DFT-r2SCAN predicts that LaScB2O6 (R-3) (-0.75% uniaxial strain along [11-20]) (remark: doubtful) has a hole mass (harmonic mean over directions) of 1.878 m_e.
r²SCAN+D4 gives cubic AlLaO3 (Pm-3m) (+0.8% biaxial strain in the (001) plane) (remark: doubtful) a hole mass (harmonic mean over directions) of 0.910 m_e.
MS2 predicts that GaCuAsCl (I212121) (at 8 GPa) has a hole mass (harmonic mean over directions) of 0.420 m_e.
DFT (LDA) gives 4H-SiC a hole mass (harmonic mean over directions) of 0.641 m_e. Experiment gives it a hole mass of 1 m_e (4H, density-of-states).
rev-vdW-DF2 predicts that ordered Sn0.75Ge0.25O (Cm) (remark: doubtful) has a hole mass (harmonic mean over directions) of 2.099 m_e.
PBE+D3(BJ) gives AlIn5P4As2 (Cm) a hole mass (harmonic mean over directions) of 0.112 m_e.
mBJ gives Hf3Si3N8 (P-6) (on the lattice of Ge3Si3N8) a hole mass (harmonic mean over directions) of 0.880 m_e.
r²SCAN+rVV10 gives Ga2InSc3N6 (Cm) a hole mass (harmonic mean over directions) of 0.698 m_e.
DFT-PBEsol predicts that cubic perovskite CdCsF3 (+1% biaxial strain in the (111) plane) (remark: doubtful) has a hole mass (harmonic mean over directions) of 1.028 m_e.
DFT-r2SCAN predicts that ordered BaHf0.5Zr0.5O3 (Fm-3m) (at 3 GPa) (remark: doubtful) has a hole mass (harmonic mean over directions) of 1.246 m_e.
DFT-r2SCAN gives SiO2 (P6222) (-2% biaxial strain in the (11-20) plane) (remark: doubtful) a hole mass (harmonic mean over directions) of 2.435 m_e and an energy relative to the unstrained cell of 8.075 meV/atom.
DFT-PBE predicts that TlCl (Cmcm) has a hole mass (harmonic mean over directions) of 0.461 m_e. As measured, TlCl (phase not stated) has a hole mass of 0.58 m_e (longitudinal, polaron mass, 100 ellipsoid, at 5 K or lower, cyclotron resonance).